Computed values

Within DFT-PBEsol, PtPd2Te3Se3 (P3m1) is found to have a K0 of 74 GPa.

The (100) surface of In4AlP2Sb3 (C2) (4.9 Å film) was studied in DFT-r2SCAN (remark: doubtful: the gap is so narrow that the bands may be crossed or inverted), where its calculated minimum direct energy gap equals 0.071 eV.

The neutral point defect Sb_Te (site 8 of 9) in a sheet of Sc₂Bi₂Sb₂Te₉ (30-atom cell) was studied in DFT (LDA) (remark: doubtful), where its work function φ equals 5.5 eV.

Within SevenNet-0 (machine-learned potential), a (1 0 0)-oriented TiPtNiZn surface (#119) (5.7 Å film) is found to have a surface energy of 1.2 J/m².

a (1 0 0)-oriented Cd₃Zn₂S₃Se₂ surface (#44) (6.0 Å film) was studied in DFT (LDA) (remark: doubtful: it includes the strain energy of another functional's geometry), where its surface energy equals 0.5 J/m².

Within DFT-PBEsol, the point defect S_N in Ti₃TaN (#221) (1 in 8) is found to have a N(E) within ~0.4 eV of EF of 0.671 states/eV per atom.

BaSrCdAs2 (Cmc21) was studied in DFT-r2SCAN, where its average volume per atom equals 31 Å^3/atom.

Within PBEsol+SOC, a (112̄0)-oriented Co₃Ni₂ surface (#166) (3.7 Å film) is found to have a magnetic moment of 1.3 μB/atom.

Cs₂NH₅ (#8) was studied in DFT-r2SCAN, where its calculated largest energy gap near the Fermi level equals 3.286 eV and its calculated energy gap between occupied and unoccupied states equals 3.286 eV.

Within MS0, a neutral Sn interstitial in PdSnTe4 (P2/m) (24-atom cell) is found to have a N(E) within ~0.4 eV of EF of 0.467 states/eV per atom.

Within DFT-HSE06, Zn substituting for Mn in AlB2-type MnB2 (P6/mmm) (1 in 8) is found to have a ΔE_sub of 2.3 eV.

a (1 0 0)-oriented ZrPd₃ surface (#139) (7.9 Å film) was studied in DFT (LDA), where its N(E) within ~0.2 eV of EF equals 0.478 states/eV per atom.

The (11-20) surface of ZnBi2O6 (P-31m) (10.9 Å film) was studied in DFT-r2SCAN, where its E_vac − E_VBM equals 8.0 eV.

The point defect I_S in Sc₄InS₂ (#11) (1 in 8) was studied in DFT-PBEsol, where its ΔE_sub equals 3.3 eV.

Ni substituting for Ir in Mg2IrInO6 (R3) (1 in 4) was studied in DFT-r2SCAN (remark: not the ground state), where its total spin magnetic moment of the cell equals 7 μ_B and its largest on-site spin moment equals 1.093 μ_B.

The neutral point defect V_Pt in SrPtAuIn (#160) (32-atom cell) was studied in r2SCAN+SOC, where its N(E) within ~0.4 eV of EF equals 0.404 states/eV per atom.

Within PET-OMat-S (machine-learned potential), Co₄Pt₂Cu (#166) is found to have a C44 of 77.06 GPa, a polycrystalline Poisson's ratio ν (Hill average) of 0.294, a vL (polycrystal) of 4.977 km/s, a polycrystalline shear wave velocity of 2.689 km/s and a Debye characteristic temperature from elastic data of 382.9 K.

Within DFT-HSE06, MgVGaO₄ (#74) is found to have a largest on-site spin moment of 1.850 μ_B.

Within r2SCAN+SOC, the neutral point defect Heᵢ in CaPdAs₂ (#11) (32-atom cell) is found to have a N(E) within ~0.4 eV of EF of 0.333 states/eV per atom.

Cu₂Al₃ (#164) was studied in PBEsol+D3(BJ), where its N(E) within ~0.4 eV of EF equals 0.269 states/eV per atom.

Within DFT-r2SCAN, Zn₄SSe₃ (#156) is found to have an average volume per atom of 22 Å^3/atom.

The point defect Hf_Sc (10-fold site) in Sc₃Pd₂ (#148) (1 in 18) was studied in HSE12s, where its N(E) within ~0.4 eV of EF equals 0.822 states/eV per atom.

Within DFT-PBEsol, RbCaCO₃F (#187) is found to have a VRH shear modulus G of 26.99 GPa, a Hill-averaged Young's modulus of 69.71 GPa, a C11 of 96.27 GPa, a C12 of 33.62 GPa and a C13 of 34.04 GPa.

Within HSE06+D3(BJ), a sheet of HfSeTe (P21/m) (2 layers) (remark: doubtful: this k-mesh is coarse for a metal) is found to have an E_vac − E_VBM of 5.2 eV.